DFT results

## RuAl (Pm-3m), Ni migration by the vacancy mechanism, on Al's site, paired with a vacancy of Al
r2SCAN results
remark: not checked against measurements; a lower, disordered structure isn't counted; an upper bound; activation energies built on it missed their lab check
migration barrier in all three dimensions: 3.35 eV
E<sub>saddle</sub>,max (solute hops) − E<sub>min</sub> (solute–vacancy pair): 1.52 eV

## diffusion of the Co self-interstitial in bulk CoSi2
RPBE+D4 results
remark: the same calculation in r2SCAN missed its lab check; its dispersion energy is unsure
migration energy (E<sub>m</sub>): 2.76 eV

## the Mo vacancy on Si-terminated A15 Mo3Si(110), ideal cut, lowest-energy termination
PBEsol results
remark: the same calculation in r2SCAN missed its lab check on pure metals' adatoms
migration energy along [001]: 1.41 eV
Q<sub>∥</sub> (E<sub>f</sub> + E<sub>m</sub>) for diffusion parallel to [001], stoichiometric crystal at 300 °C: 3.16 eV
barrier height for diffusion in the [001] direction (lowest metastable state on the path taken as zero): 0.88 eV
migration energy barrier transverse to [001]: 3.23 eV
E<sub>a</sub> of diffusion ⊥ [001], formation energy included, stoichiometric crystal at 300 °C: 4.98 eV

## diamond cubic Si (Fd-3m), K<sub>i</sub> diffusion, path: the lowest for long-range travel, charge +1
HSE06 results
barrier height for migration: 1.52 eV